First-principles data

1. Gd3MoO6 in No. 148: HSE06 (remark: doubtful) largest local spin magnetic moment μ_spin 6.840 Bohr magnetons
2. NiB2 in No. 59: RPA@r2SCAN (remark: doubtful: it includes the strain energy of another functional's geometry) E_f 0.11 eV atom⁻¹
3. GeTiO4 in No. 14: r2SCAN+D3(BJ)-ATM calculated minimum vertical band gap 1.959 eV
4. magnesium molybdate (MgMoO4) in No. 15: TASK hole effective mass m_h* harmonically averaged over directions 2.693 m_0
5. PbCdSnTe3 in Imm2: LDA calculated bandgap 0.00 eV
6. HfNi2Ge in P63/mmc: r2SCAN V/N 14.0 Å³/atom
7. Sr2In2O5 in No. 121: LDA (remark: doubtful: it includes the strain energy of another functional's geometry) E_f -2.38 eV atom⁻¹
8. CoPt7 in No. 225: PBEsol lowest zone-center optical phonon frequency (negative if imaginary) 76.27 cm⁻¹
9. Hf4ZnP in No. 97: PBEsol ρλ perpendicular to the c-axis 14.41 10⁻¹⁶ Ω m², c-axis resistivity scaling figure of merit (ρ_0λ) 12.34 10⁻¹⁶ Ω m², Poisson's ratio (Hill) 0.269, longitudinal sound velocity v_l (polycrystalline) 4.410 km s⁻¹, polycrystalline transverse sound velocity 2.480 km s⁻¹, Debye temperature from elastic constants 313.5 K
10. NbRh2Al3 in No. 123, +2% equibiaxial strain in (001): PET-OMat-S (machine-learned potential) V/N 14.9 Å³/atom
11. MgScCu3Ag in No. 160: optB86b-vdW N(E) within ~0.2 eV of E_F 0.541 states/eV per atom
12. Ga3AlBP5 in No. 160, uniaxially strained by -0.75% along [11-20]: HSE06 calculated bandgap 1.53 eV
13. CsRb2Au3Br6 in C2/m, on the lattice of CsK2Au3Br6: HSE06 calculated bandgap 4.49 eV
14. Mo4Ir3Pt in No. 35: LDA N(E) within ~0.2 eV of E_F 0.567 states/eV per atom
15. AlBiS2 in No. 13: PBEsol unit-cell edge length a 8.408 angstrom, b-axis length 3.504 angstrom, cell parameter along the c axis 6.035 angstrom, mass density 5.780 g/cm³, mean NN distance 2.493 angstrom, lattice angle β of the conventional cell 104.1 deg
16. PdCu3 in No. 63: r2SCAN electron-phonon coupling strength λ 0.128, electronic mean free path at T = 300 K 31.14 nm
17. Zr2Ga in No. 194: MACE-MPA-0 (machine-learned potential) (remark: without LO-TO splitting) highest phonon wavenumber at q = 0 (without LO–TO splitting) 185 cm⁻¹
18. Pd2InHf in No. 123: r2SCAN (remark: without LO-TO splitting) highest phonon wavenumber at q = 0 (without LO–TO splitting) 164 cm⁻¹
19. NaAgHgGeSSe3 in No. 1, -1% equibiaxial strain in (010): DSH+SOC calculated bandgap 1.55 eV
20. Pb3Ge4 in No. 166, in the unit cell of Sn3Ge4: PBEsol N(E) within ~0.4 eV of E_F 0.153 states/eV per atom
21. Y2SnMoO8 in No. 82: PBEsol static k value 21.0
22. GeSi10C in No. 156, -1% equibiaxial strain in (0001): PBEsol strain-induced change in total energy 2.331 meV/atom, average in-plane stress (tensile positive) -2.053 GPa
23. MgZr2Sn in No. 123: SCAN (remark: doubtful: it includes the strain energy of another functional's geometry) E_f -0.39 eV atom⁻¹
24. YGaN2 in No. 115: PET-MAD-S 1.6 (machine-learned potential) bulk modulus B_0 140 GPa